Simulation summary

Crystal & Case & Functional & Result \\
\hline
ZrO$_2$, tetragonal, S.G. P42/nmc, 6.25% of cation sites occupied by Ge & clamped to the polar phase's (001) plane at -1% biaxial strain, in its own lowest orientation, one quasi-random Zr30Ge2O64 cell & r²SCAN+rVV10 & mean q$_B$(Ge) 2.49 e; mean q$_B$(Zr) 2.70 e; mean q$_B$(O) -1.34 e \\
germanium-doped Hf$_{0.5}$Zr$_{0.5}$O$_2$ in the polar Pca2_1 phase, Ge on 6.25% of cation sites & (111) film at 0% biaxial strain, one quasi-random Hf15Zr15Ge2O64 cell & r²SCAN+rVV10 & mean q$_B$(Ge) 2.52 e; mean q$_B$(Hf) 2.73 e; mean q$_B$(Zr) 2.69 e; mean q$_B$(O) -1.35 e \\
Ge-doped m-ZrO$_2$ (space group P21/c), 3.12 cat.% Ge, with uncompensated O vacancies at 3.12% of O sites & stress-free, one quasi-random Zr31GeO62 cell & r²SCAN+rVV10 & mean q$_B$(Ge) 0.49 e; mean q$_B$(Zr) 2.67 e; mean q$_B$(O) -1.34 e \\